1. RbNaSeO$_{4}$ (P-3m1): optB88-vdW (remark: doubtful) directional harmonic mean hole mass ⟨1/m$_{h}$*⟩⁻¹ 4.572 m_0
2. Cs$_{2}$NaLaCl$_{6}$ (P4/mmm), at 4 GPa: DFT (LDA) (remark: doubtful) directional harmonic mean hole mass ⟨1/m$_{h}$*⟩⁻¹ 3.094 m_0
3. CaCrO4 (I41/amd): DFT (PBE) (remark: doubtful) directional harmonic mean hole mass ⟨1/m$_{h}$*⟩⁻¹ 4.973 m_0
4. Mg2Sb2O7 (C2/m): DFT (LDA) directional harmonic mean hole mass ⟨1/m$_{h}$*⟩⁻¹ 3.053 m_0
5. YTaO4 (I-4m2), on the lattice of ScTaO4: vdW-DF2 directional harmonic mean hole mass ⟨1/m$_{h}$*⟩⁻¹ 2.304 m_0
6. Ga2Al2P3As (Amm2): DFT (PBEsol) directional harmonic mean hole mass ⟨1/m$_{h}$*⟩⁻¹ 0.239 m_0
7. Ag$_{2}$LiCl$_{2}$Br (P3m1), biaxially strained by +1.5% in the (0001) plane: DFT (PBEsol) (remark: doubtful) directional harmonic mean hole mass ⟨1/m$_{h}$*⟩⁻¹ 0.781 m_0
8. PdAs$_{2}$ (C2/c): DFT (r2SCAN) directional harmonic mean hole mass ⟨1/m$_{h}$*⟩⁻¹ 0.231 m_0
9. AuScO$_{2}$ (P6$_{3}$/mmc): RPBE directional harmonic mean hole mass ⟨1/m$_{h}$*⟩⁻¹ 0.607 m_0
10. Ga4P3As (Amm2), at 3 GPa: DFT (r2SCAN) directional harmonic mean hole mass ⟨1/m$_{h}$*⟩⁻¹ 0.210 m_0
11. LaYH$_{6}$O$_{6}$ (P-6), biaxially strained by +2.4% in the (0001) plane: DFT (PBEsol) directional harmonic mean hole mass ⟨1/m$_{h}$*⟩⁻¹ 1.017 m_0, E$_{strain}$ 3.361 meV per atom, average in-plane stress (σ$_{xx}$ + σ$_{yy}$)/2 (tensile > 0) 2.445 GPa
12. SiC$_{3}$ (Imm2), +3% axial strain along [100] at fixed cross-section: GLLB-SC directional harmonic mean hole mass ⟨1/m$_{h}$*⟩⁻¹ 0.379 m_0